DFT results

NiPd (space group Cmcm) by DFT (r2SCAN) => ωp 5.41 eV, rms electron group velocity at EF 3.39 ×10⁵ m/s, product of resistivity and mean free path 7.98 ×10⁻¹⁶ Ω m², ħω_p,min 4.89 eV, largest principal plasma frequency 6.10 eV, resistivity–mean free path product along the best axis 5.45 ×10⁻¹⁶ Ω m²
Mg6Cu2Zn (space group Immm) by DFT (r2SCAN) => ωp 5.44 eV, rms electron group velocity at EF 8.10 ×10⁵ m/s, product of resistivity and mean free path 14.4 ×10⁻¹⁶ Ω m², ħω_p,min 4.83 eV, largest principal plasma frequency 6.09 eV, resistivity–mean free path product along the best axis 11.7 ×10⁻¹⁶ Ω m²